Computed values

GGA-PBEsol predicts that Ag1 Br1 I2 Sr1 in C2 has a computed minimum vertical band gap of 2.683 eV.